DFT results

Task: estimate the r2SCAN+SOC result for Ge2SnS2Te in P3m1 (remark: doubtful: the gap is so narrow that the bands may be inverted).
Answer: harmonic mean of the directional hole effective masses 0.378 m_0

Q: What does GGA-PBEsol give for Sn2Pt3Ti3Si in P3m1, no. 156?
A: The harmonic mean of the directional hole effective masses is 0.771 m_0, the G_VRH is 64.02 GPa, the isotropic Young's modulus in the Voigt–Reuss–Hill (VRH) scheme is 169.3 GPa, the elastic stiffness constant C11 is 250.8 GPa and the elastic stiffness constant C12 is 116.0 GPa.

Task: estimate the GLLB-SC result for Al2RuHf in F-43m, no. 216.
Answer: harmonic mean of the directional hole effective masses 0.495 m_0

Q: What does DFT-LDA give for Zn2TiGeO6 in R3?
A: The harmonic mean of the directional hole effective masses is 2.612 m_0.